Task: estimate the r²SCAN+U+rVV10 result for MoCl5 (molybdenum(V) chloride) (space group P-1, #2).
Answer: Mo 4d orbital occupancy per atom 4.4, Cl 3p orbital occupancy per atom 5.2 and band center ε_3p − E_VBM of occupied Cl states -2.49 eV

Q: What does r2SCAN give for A15 elemental tantalum?
A: The Ta 5d orbital occupancy per atom is 4.0 and the Ta 5d-band center vs. E_F (occupied states) is -1.82 eV.

Task: estimate the r²SCAN+U+rVV10 result for Rb3Ag2NiCl8 (space group P-3m1, #164).
Answer: Cl 3p orbital occupancy per atom 5.6 and Cl 3p-band center vs. E_F (occupied states) -2.09 eV

Q: What does r2SCAN give for LaRh2Bi2 (space group P21/m)?
A: The Bi 6s orbital occupancy per atom is 1.6, the Bi 6s-band center vs. E_F (occupied states) is -11.50 eV, the Bi 6p orbital occupancy per atom is 3.2 and the Bi 6p-band center vs. E_F (occupied states) is -3.49 eV.